Bi₂Ru₂O₇ (100) (Fd-3m)/Pd₄S (001) (P-42₁c) junction
functional: r2SCAN+rVV10
remark: the work of separation and contact potential missed their lab checks
work of separation: 1.64 J/m²
contact potential: 0.11 eV

monoclinic Hg₂CuRb₃Cl₉ (space group C2/m)
functional: r2SCAN+U+rVV10
quadrupole coupling size (Hg): 151 MHz
highest NQR line (Hg): 76.0 MHz

AlSiP (space group R3m)
functional: r2SCAN with spin–orbit coupling
undoped Seebeck coefficient (a, 600 K): -387 μV/K
undoped Seebeck coefficient (c, 600 K): -357 μV/K

monoclinic C₁₆H₁₄N₄O₆ (space group P2₁/c), hydrogen-site vacancy, site 4e at 0.29 0.14 0.99, in equilibrium with the phases into which the crystal would decompose
functional: r2SCAN+rVV10 with HSE06 band edges
remark: further charges may be stable
formation energy with Fermi level in mid gap: 1.80 eV

tetragonal ZnMgSe₂ (space group I-42d), interstitial selenium
functional: r2SCAN+rVV10 with HSE06 band edges
remark: further charges may be stable
unpaired electrons (charge -2): 0.00

Cu₂ZnSnSe₄ (100) (I-4)/InGaAs₂ (001) (P-4m2) [zincblende (100)] interface
functional: r2SCAN+rVV10 with HSE06 band edges
valence offset (film less substrate): 0.03 eV
conduction offset (film less substrate): 0.20 eV

tetragonal EuHBr (space group P4/nmm)
functional: r2SCAN with spin–orbit coupling
magnetic anisotropy constant: 1.40 MJ/m³
magnetic anisotropy energy: 0.54 meV per magnetic atom
magnetic anisotropy field: 2.7 T
magnetic hardness parameter: 1.01
bound on the energy product: 341 kJ/m³

Fe(SO4)F (space group C2/c), at 600 K
functional: r2SCAN+U
lattice thermal conductivity: 2.7 W/(m K)
isotopically pure lattice thermal conductivity: 2.7 W/(m K)
lattice thermal conductivity in 100 nm grains: 2.3 W/(m K)
lattice thermal diffusivity: 0.87 mm²/s
heat capacity weighted anharmonic linewidth percent of frequency: 4.3

orthorhombic MnCl₂·H₂O (space group Pnma)
functional: r2SCAN with spin–orbit coupling
magnetic anisotropy constant: 0.0082 MJ/m³
magnetic anisotropy energy: 0.0048 meV per magnetic atom

trigonal Al₂MgO₄ (space group P3m1)
functional: r2SCAN
remark: signs depend on the cell's orientation
second-harmonic coefficient (d33): -0.15 pm/V
second-harmonic coefficient (d22): 0.11 pm/V
second-harmonic coefficient (d31): 0.06 pm/V

Y3Mg2RhIr2In (space group Amm2)
functional: r2SCAN
field gradient's asymmetry (Rh): 0.13

trigonal Al₂Ni₃Mn (space group P-3m1)
functional: r2SCAN
bulk over shear modulus: 3.24
transverse sound speed: 2.79 km/s
mean sound speed: 3.14 km/s
Debye temperature: 410 K